{"formula": "ScPt₃(110)/CuCrO₂(011̄2)", "xc": "r2SCAN+rVV10", "shortest film–substrate distance [Å]": 2.12, "interface dipole potential step ΔV [eV]": 0.563}
{"formula": "WB(112)/BaAl₂Te₄(100)", "xc": "r2SCAN+rVV10", "shortest film–substrate distance [Å]": 2.71, "interface dipole potential step ΔV [eV]": 0.276}
{"formula": "Ti₃AlC(110)/RuAs₂(010)", "xc": "r2SCAN+rVV10", "shortest film–substrate distance [Å]": 2.39, "interface dipole potential step ΔV [eV]": -1.34}
{"formula": "Ca(111)/InSe(0001) (P6̄m2)", "xc": "r2SCAN+rVV10", "shortest film–substrate distance [Å]": 2.82, "interface dipole potential step ΔV [eV]": -2.50}
{"formula": "Hf₃Si₂(100)/BaMg₂Bi₂(0001)", "xc": "r2SCAN+rVV10", "shortest film–substrate distance [Å]": 2.56, "interface dipole potential step ΔV [eV]": 0.314}
{"formula": "VP(101̄0)/hexagonal CdS(112̄0)", "xc": "r2SCAN+rVV10", "shortest film–substrate distance [Å]": 2.13, "interface dipole potential step ΔV [eV]": -0.0936}
{"formula": "Ni₃Sn₄(201̄)/MgTe₂O₅(010)", "xc": "r2SCAN+rVV10", "shortest film–substrate distance [Å]": 2.05, "interface dipole potential step ΔV [eV]": 0.451}
{"formula": "tetragonal YSi₂(001)/tetragonal HfO₂(001)", "xc": "r2SCAN+rVV10", "shortest film–substrate distance [Å]": 1.73, "interface dipole potential step ΔV [eV]": 0.288}